First-principles data

Compound; Symmetry; Case; Method; Remark; Result
rhombohedral ordered RuGe0.25Si0.75; R3; -; GGA-PBE; -; "lattice parameter a 6.724 angstrom; c lattice constant 8.348 angstrom"
rhombohedral Al3N8Ta3; R-3m; point defect P_N (next to 3 Al and 1 Ta), 1 in 16; GGA-PBE; -; substitution energy E_sub 3.14 eV
MnCoAlSi; F-43m; -; GGA-PBE; -; incompressibility 212 GPa
monoclinic Br2ClLa; Pm; -; GGA-PBEsol; doubtful; hole effective mass (harmonic mean over directions) 0.911 m₀
(001)-oriented cubic NiP2 surface; Pa-3; 10.8 Å film; GGA-PBEsol; -; surface energy γ 1.23 J/m^2
VMoC; I-4m2; (100) surface, 8.3 Å film; LDA; -; vacuum work function 4.71 eV
monoclinic Al2Au6La2SiSn; C2/m; -; GGA-PBEsol; doubtful: it includes the strain energy of another functional's geometry; mixing enthalpy with respect to P2/m LaAu3SiAl and P2/m LaAu3SnAl 14.44 meV per atom
BiVC2; P3m1; sheet, 1 layer; PBE+D3(BJ); -; density of states N(E) averaged over approximately E_F ± 0.2 eV 0.531 states/eV per atom
2H-CuAlO2; P63/mmc; (11-20) surface, 4.3 Å film; MACE-MPA-0 (machine-learned potential); -; surface energy γ 1.38 J/m^2
tetragonal Co2MoSi2V; P-4m2; neutral vanadium on the Mo site, 24-atom cell; GGA-PBE; -; "average outward displacement of the defect's nearest neighbors -0.014 angstrom; maximum displacement of a host atom from its unrelaxed position 0.023 angstrom"
trigonal CdSb2Sn; P3m1; -; GGA-PBEsol; -; "density of states N(E) averaged over approximately E_F ± 0.2 eV 0.268 states/eV per atom; Fermi velocity averaged over the Fermi surface 3.569 10⁵ m/s; G_H 10.92 GPa; Young's modulus E in the Hill approximation 30.11 GPa; elastic constant C11 58.69 GPa; elastic constant C12 43.13 GPa"
SrLa; P-6m2; (11-20) surface, 7.7 Å film; PET-MAD-S 1.6 (machine-learned potential); -; surface energy γ 0.56 J/m^2